Computed values

When a Sn adatom on bare TiC(100) is calculated with RPBE (remark: the same calculation in r2SCAN+rVV10 missed its lab check on barriers), the ΔE_hop, easy direction is 0.080 eV. We ran r2SCAN+rVV10 on an adsorbed Ni monomer on compressively strained Ru(0001) (1.5%, biaxial) (remark: not checked against measurements) and found that its ΔE_hop, easy direction is 0.229 eV. We ran r2SCAN+rVV10 on an adsorbed Ni monomer on compressively strained Cu(100) (3%, biaxial) (remark: not checked against measurements) and found that its ΔE_hop, easy direction is 0.579 eV and its energy barrier for the exchange mechanism with a surface atom is 1.035 eV. When a lone Ta adatom on an octahedrally coordinated (1T) HfS2 monolayer is calculated with r2SCAN+rVV10 (remark: this method missed its lab check on barriers), the ΔE_hop, easy direction is 1.101 eV.